La2RuNi3Si4 (P-4m2), substitutional Cu impurity at the Ni site (Cu_Ni) (4-fold site), 8.33% Cu substitution by HISS -> D(E) averaged from about 0.4 eV below to about 0.4 eV above EF 0.323 states/eV per atom
TiCoPdGa (F-43m) by r²SCAN -> D(E) averaged from about 0.4 eV below to about 0.4 eV above EF 0.359 states/eV per atom, spin polarization near EF 30.81 %, maximum atom-resolved spin moment 1.591 Bohr magnetons
TaMo3S4Se4, 2D sheet by r2SCAN+SOC -> D(E) averaged from about 0.4 eV below to about 0.4 eV above EF 0.292 states/eV per atom
NiAu4Cu2 (I4/mmm) by HSE06 -> D(E) averaged from about 0.4 eV below to about 0.4 eV above EF 0.274 states/eV per atom
L12 TaRh3, substitutional Fe impurity at the Ta site (Fe_Ta), substituted fraction x = 1/8 by r²SCAN -> D(E) averaged from about 0.4 eV below to about 0.4 eV above EF 0.619 states/eV per atom, spin polarization near EF 4.60 %, total magnetization of the cell 4.323 Bohr magnetons, maximum atom-resolved spin moment 3.562 Bohr magnetons
La3Ag3Zn8 (C2/m), neutral Zn-on-La antisite defect (Zn_La) (site 1 of 2), 28-atom simulation cell by HSE06 -> D(E) averaged from about 0.4 eV below to about 0.4 eV above EF 0.411 states/eV per atom
Ti3ZnC2 (P63/mmc), neutral vacancy on the C sublattice (V_C), 48-atom simulation cell by SOGGA -> D(E) averaged from about 0.4 eV below to about 0.4 eV above EF 0.556 states/eV per atom
ZrPtGa (P-62m) by LDA -> D(E) averaged from about 0.4 eV below to about 0.4 eV above EF 0.383 states/eV per atom
Ru2IrCo2 (R3m), substitutional Au impurity at the Co site (Au_Co) (next to 6 Co and 6 Ru), 7.14% Au substitution by GGA-PBEsol -> D(E) averaged from about 0.4 eV below to about 0.4 eV above EF 1.285 states/eV per atom, spin polarization near EF -6.02 %, total magnetization of the cell 14.3 Bohr magnetons, maximum atom-resolved spin moment 1.255 Bohr magnetons
Fe2Ni7 (P-31m), neutral Ni-on-Fe antisite defect (Ni_Fe), 27-atom simulation cell by GGA-PBEsol -> D(E) averaged from about 0.4 eV below to about 0.4 eV above EF 1.136 states/eV per atom, spin polarization near EF -57.96 %, total magnetization of the cell 27.48 Bohr magnetons, maximum atom-resolved spin moment 2.688 Bohr magnetons
LaAgGa2 (Cmcm) by HSE06 -> D(E) averaged from about 0.4 eV below to about 0.4 eV above EF 0.328 states/eV per atom, G_Hill 42.57 GPa, isotropic Young's modulus in the Voigt–Reuss–Hill (VRH) scheme 105.3 GPa, maximum zone-centre phonon frequency ω_max of the modelled cell 211.7 cm⁻¹, Poisson's ratio νH in the Hill approximation 0.237, longitudinal wave speed cL in a polycrystal 4.081 km/s
MgHf4N5 (I4/m), neutral H interstitial (H_i), 30-atom simulation cell by revTPSS -> D(E) averaged from about 0.4 eV below to about 0.4 eV above EF 0.197 states/eV per atom
InB4Sb5 (Cm), neutral Sb vacancy (next to 3 B), 30-atom cell by HISS -> D(E) averaged from about 0.4 eV below to about 0.4 eV above EF 0.120 states/eV per atom
Pt3In (C2/m) by AM05 -> D(E) averaged from about 0.4 eV below to about 0.4 eV above EF 0.628 states/eV per atom
Ca3Pd7Ag2 (C2/m), neutral Pd-on-Ca antisite (16-fold site), 36-atom cell by HSE12s -> D(E) averaged from about 0.4 eV below to about 0.4 eV above EF 0.344 states/eV per atom
TiFeSi (Pnma), neutral vacancy on the Si sublattice (V_Si), 24-atom simulation cell by r2SCAN+rVV10 -> D(E) averaged from about 0.4 eV below to about 0.4 eV above EF 0.651 states/eV per atom